Formula & Space group & System & Method & Remark & Result \\
\hline
orthorhombic AlCdB4 & Immm, #71 & in the MgAlB4 lattice & DFT-r2SCAN & - & electron-phonon coupling constant λ 0.320; electrons' mean free path at 300 K 30.44 nm \\
rhombohedral ordered Mg0.4Cd0.4Hg0.2Te & R3m, #160 & at 1.5 GPa & DFT-PBEsol & without LO-TO splitting & top optical phonon 280 cm-1 \\